Calculated properties

Crystal & Symmetry & Case & Method & Remark & Result \\
\hline
ordered AlP$_{0.8}$As$_{0.2}$ & Imm2 & at 8 GPa & PBEsol+D3(BJ) & - & theoretical smallest direct gap 1.051 eV \\
Al$_2$In$_2$P$_3$As & R3m & - & CAM-B3LYP+SOC & - & theoretical smallest direct gap 4.125 eV \\
NbGaO$_4$ & I4$_1$md & - & r²SCAN+rVV10 & - & hole mass (harmonic mean over directions) 1.843 m_e \\
PdNb$_2$ & I4/mcm & - & DFT-r2SCAN & doubtful & phonon-limited resistivity at 300 K 103.2 μΩ cm \\
Au$_3$CaSi & I4mm & - & DFT-PBEsol & - & volume 19.7 Å³/atom \\
ZnHg$_2$Cd$_2$Se$_5$ & R3m & - & DFT-PBEsol & - & elastic constant C44 14.33 GPa; Poisson's ratio (Hill average) 0.363; longitudinal speed of sound in a polycrystal 3.361 km/s; transverse speed of sound in a polycrystal 1.560 km/s; elastic Debye temperature 173.9 K \\
ordered Ba$_2$As$_{0.5}$P$_{0.5}$ & P4/mmm & - & DFT (LDA) & - & lowest optical phonon at the zone centre (negative if imaginary) -37.61 cm⁻¹ \\
cubic perovskite OsBaO$_3$ & - & at 16 GPa & DFT (LDA) & - & density of states within about 0.2 eV of the Fermi level 0.738 states/eV per atom \\
NbTl$_2$FrS$_4$ & I$\bar{4}$2m & - & TASK & - & mean electron mass 1.56 m_e \\
WPtBaO$_6$ & P312 & - & AM05 & - & hole mass (harmonic mean over directions) 1.386 m_e \\
Ru$_2$LaSiAs & I4mm & +1% biaxial strain in the (001) plane & optB88-vdW & - & volume 18.8 Å³/atom \\
Sn$_2$Ta$_5$Hf & P$\bar{4}$m2 & - & r²SCAN+D3(BJ)+SOC & - & density of states within about 0.4 eV of the Fermi level 1.031 states/eV per atom; energy of mixing from Hf3Sn and Ta3Sn in the Pm-3n structure 34.97 meV/atom \\
GaIn$_2$P$_3$ & I$\bar{4}$m2 & -2.25% biaxial strain in the (001) plane, other dimensions held & DFT-r2SCAN & - & energy relative to the unstrained cell 13.16 meV/atom; mean in-plane stress, positive in tension -4.078 GPa \\
ordered Cd$_{0.8}$Zn$_{0.2}$S & R3m & - & DFT (LDA) & doubtful: it includes the strain energy of another functional's geometry & energy of formation -0.68 eV/atom \\
ordered Mg$_{0.2}$Zn$_{0.8}$S & R3m & - & r²SCAN+rVV10 & - & volume 20.0 Å³/atom \\
MoVZr & P3m1 & on the lattice of ZrNbMo & DFT-HSE06 & without LO-TO splitting & top optical phonon 238 cm-1 \\